Relaxed structures from a DFT study of the reaction Mo(C6H6)* → Mo* + C6H6* on Mo(321) precovered with 16.2 O per nm²

They can include metastable forms and reference structures, such as a clean host or a free molecule. Learned potentials proposed many of the starting structures, and made any amorphous part.

A slab (Mo66O18), relaxed in rev-vdW-DF2 with the first 30 atoms held:
84
Lattice="9.9571 0 0 -1.9914 11.1768 0 0 0 27.5" pbc="T T F"
Mo 0 0 6
Mo 7.966 1.863 6
Mo 5.974 3.726 6
Mo 3.983 5.588 6
Mo 1.991 7.451 6
Mo 0 9.314 6
Mo 2.987 0.532 6.841
Mo 0.996 2.395 6.841
Mo 8.961 4.258 6.841
Mo 6.97 6.121 6.841
Mo 4.978 7.983 6.841
Mo 2.987 9.846 6.841
Mo 5.974 1.065 7.683
Mo 3.983 2.927 7.683
Mo 1.991 4.79 7.683
Mo 0 6.653 7.683
Mo 7.966 8.516 7.683
Mo 5.974 10.379 7.683
Mo 8.961 1.597 8.525
Mo 6.97 3.46 8.525
Mo 4.978 5.322 8.525
Mo 2.987 7.185 8.525
Mo 0.996 9.048 8.525
Mo -0.996 10.911 8.525
Mo 3.983 0.266 9.366
Mo 1.991 2.129 9.366
Mo 0 3.992 9.366
Mo 7.966 5.854 9.366
Mo 5.974 7.717 9.366
Mo 3.983 9.58 9.366
Mo 6.951 0.809 10.179
Mo 4.964 2.678 10.182
Mo 2.975 4.532 10.181
Mo 1 6.395 10.198
Mo -1.001 8.248 10.208
Mo 6.959 10.121 10.181
Mo -0.013 1.324 11.05
Mo 7.949 3.193 11.039
Mo 3.987 6.936 11.046
Mo -0.006 10.661 11.05
Mo 5.981 5.08 11.06
Mo 1.986 8.789 11.074
Mo 4.937 0.044 11.922
Mo 2.954 1.914 11.909
Mo -0.976 5.575 11.896
Mo 4.96 9.332 11.891
Mo 1.006 3.717 11.984
Mo 6.993 7.486 11.963
Mo 7.921 0.497 12.713
Mo 5.975 2.413 12.727
Mo 4.079 4.307 12.699
Mo 2.076 6.066 12.729
Mo 0.067 7.998 12.744
Mo 8.021 9.829 12.734
Mo 0.831 1.112 13.611
Mo 8.826 3.002 13.595
Mo 6.953 4.961 13.648
Mo 5.011 6.814 13.626
Mo 2.945 8.706 13.633
Mo 0.919 10.589 13.635
O 3.464 5.584 14.127
O 7.17 1.648 14.219
O 5.229 3.564 14.237
O 1.252 7.148 14.232
O 7.161 10.945 14.2
O -0.692 9.147 14.265
Mo -0.165 5.563 14.354
Mo 5.731 0.059 14.542
Mo 3.672 2.081 14.547
Mo 5.681 9.404 14.473
Mo 7.796 7.576 14.766
O 2.237 0.735 15.022
O 8.299 4.304 15.03
O 4.283 8.073 15.027
O 2.262 9.963 15.043
O 6.346 6.231 15.096
O -0.074 2.125 15.159
O 2.748 3.42 15.619
O 4.847 1.305 15.745
Mo 0.937 3.613 15.742
O -0.883 6.706 15.76
O 4.915 10.562 15.841
O 6.968 8.762 15.856
O 0.498 4.089 17.295
